formula  symmetry  functional  result
CeTi2Sn2Sb  P4mm  PBE  V/N 26 Å^3/atom
trigonal Sc3AlIn2N6  P31m, trigonal  PBEsol  lowest q = 0 optical phonon frequency ν_opt (minus sign if imaginary) 128.1 cm-1; average high-frequency dielectric constant 6.621; static refractive index n(0) averaged over directions 2.573